* monoclinic GaScO₃ (C2/m): DFT (PBEsol) mean Sc-site bond distance (CN = 4) 2.046 Å
* monoclinic ordered Ga₀.₅Sc₀.₅N (Cm): DFT (PBE) mean Sc-site bond distance (CN = 4) 2.095 Å
* monoclinic InScAl₂N₄ (Cm): DFT (PBEsol) mean Sc-site bond distance (CN = 4) 2.056 Å
* monoclinic ScGaAl₂N₄ (Pm): DFT (PBEsol) mean Sc-site bond distance (CN = 4) 2.054 Å
* trigonal LaScO₃ (P3m1), at the lattice parameters of LaLuO₃: DFT (PBEsol) mean Sc-site bond distance (CN = 4) 2.114 Å
* monoclinic In₂Sc₃Al₃N₈ (Cm): DFT (PBE) mean Sc-site bond distance (CN = 4) 2.084 Å
* monoclinic Sc₂AlBN₄ (Cm): DFT (PBEsol) mean Sc-site bond distance (CN = 4) 2.099 Å
* In2ScAlN4 (Cm): DFT (PBE) mean Sc-site bond distance (CN = 4) 2.119 Å
* monoclinic ScAl₂BN₄ (Pm): DFT (PBE) mean Sc-site bond distance (CN = 4) 2.042 Å
* monoclinic ordered Sc₀.₂₅In₀.₇₅N (Cm): DFT-LDA mean Sc-site bond distance (CN = 4) 2.084 Å
* Sc2GaN3 (Cm): DFT (PBEsol) mean Sc-site bond distance (CN = 4) 2.117 Å
* monoclinic Rb₆ScAlO₆ (Cm): DFT (PBE) mean Sc-site bond distance (CN = 4) 2.011 Å
* monoclinic Sc₂GaAl₃N₆ (Cm): DFT (PBEsol) mean Sc-site bond distance (CN = 4) 2.066 Å